[optB88-vdW] Bi2ZrSr (R-3m, #166): N(E) within ~0.2 eV of EF = 0.261 states/eV per atom, mean carrier speed at the Fermi energy = 5.558 10⁵ m/s
[DFT-PBEsol] ordered In0.6Ga0.2Al0.2P0.8As0.2 (Cm, #8): conduction-band effective mass = 0.07 m0
[MEAM (force field)] Ni2Pt(010) surface (P2_1/m, #11), 5.3 Å thick film: surface energy per unit area = 1.95 J/m2
[DFT (r2SCAN)] CaF2 (Fm-3m), S substituting for F, 1 in 16 (remark: doubtful: the cells may differ in a second way, such as a distortion that only some of them made, so their differences needn't come from the stated change): substitutional energy = 7.48 eV
[DFT-PBEsol] TaNbP2 (Pc), (010) surface, 14.1 Å film: WF = 4.07 eV
[DFT-PBEsol] HfTi3CN3 (R3m, #160), Vac_Ti^0 defect (site 1 of 3), referenced to the elemental phases, 32 atoms per supercell, biaxial ε∥ = +4.5% in (0001): formation enthalpy = 3.65 eV
[DFT-PBE] RuCuAl4 (P4/nmm), Mn substituting for Ru, 1 in 4 (remark: doubtful): total spin moment ms of the cell = 2.743 μB
[DFT (r2SCAN)] orthorhombic PtSi (Pnma), (001) surface, 11.8 Å film: WF = 4.82 eV; vs experimental value: PtSi (Pnma): work function 4.97 eV